Simulation summary

## Tl2GeSe3 in P-1
DFT-r2SCAN results
magnetization M: 0.00 μB per atom

## gallium aluminum antimonide (GaAlSb$_{2}$) in P-4m2, #115
r2SCAN+rVV10 results
magnetization M: 0.00 μB per atom

## intermetallic UNiZn in P-62m, #189
DFT-r2SCAN results
magnetization M: 0.00 μB per atom

## SrLaMnSbO6 in Pc
r2SCAN+U results
magnetization M: 0.00 μB per atom

## Hf3SnN in Cmcm
DFT-r2SCAN results
magnetization M: 0.00 μB per atom

## MnO$_{6}$RbWY in P2$_{1}$, #4
r2SCAN+U results
magnetization M: 0.00 μB per atom

## silicon monoselenide in Pnma, #62
r2SCAN+rVV10 results
magnetization M: 0.00 μB per atom

## Ge$_{2}$Te$_{3}$ in P-31m, #162
optB86b-vdW results
magnetization M: 0.00 μB per atom

## stannic sulfide in Fd-3m, #227
r2SCAN+rVV10 results
magnetization M: 0.00 μB per atom

## rhombohedral perovskite CuLaO$_{3}$
DFT-PBEsol results
magnetization M: 0.00 μB per atom

## CuInSTe in I2$_{1}$2$_{1}$2$_{1}$, #24
r2SCAN+rVV10 results
magnetization M: 0.00 μB per atom

## Cu6ZnFe2Sn3S12 in I-4
DFT-r2SCAN results
magnetization M: 0.00 μB per atom

## BaBiGdO$_{6}$Sr in P-1, #2
DFT-r2SCAN results
remark: the magnetic order is undecided
magnetization M: 0.00 μB per atom

## lithium osmium fluoride (LiOsF$_{6}$) in R-3, #148
DFT-r2SCAN results
magnetization M: 0.00 μB per atom

## LaTi4S8 in R-3m
DFT-r2SCAN results
magnetization M: 0.00 μB per atom

## thorium titanium oxide (ThTiO$_{4}$) in I4$_{1}$/amd, #141
DFT-HSE06 results
magnetization M: 0.00 μB per atom

## beryllium diphosphide in C2/c, #15
DFT-HSE06 results
magnetization M: 0.00 μB per atom

## CsO$_{3}$Sb in R-3, #148
r2SCAN+rVV10 results
magnetization M: 0.00 μB per atom

## dilithium metasilicate in Cmc2$_{1}$, #36
PBE0 results
magnetization M: 0.00 μB per atom

## zirconium niobium silicide (ZrNbSi) in Pnma, #62
DFT-r2SCAN results
magnetization M: 0.00 μB per atom

## Ta3Cu2 in I4/mmm
DFT-r2SCAN results
magnetization M: 0.00 μB per atom

## intermetallic Nb$_{2}$VCo$_{3}$ in P6$_{3}$/mmc, #194
DFT-r2SCAN results
magnetization M: 0.20 μB per atom

## CuAu-I ordered As$_{2}$GaIn
r2SCAN+rVV10 results
magnetization M: 0.00 μB per atom

## calcium vanadium oxide (CaV$_{3}$O$_{8}$) in P2$_{1}$/m, #11
r2SCAN+U results
remark: the magnetic order is undecided
magnetization M: 0.08 μB per atom